Computed values

1. Sr2WRe2O12 (Pba2): r²SCAN E_form -2.4 eV atom⁻¹
2. BiOI (C2/m): r2SCAN+D4 E_form -1.0 eV atom⁻¹
3. Bi₃HfRb₃ (Cm, no. 8): GGA-PBE E_form -0.2 eV atom⁻¹
4. ThTe (P6̄m2, no. 187): r²SCAN E_form -1.2 eV atom⁻¹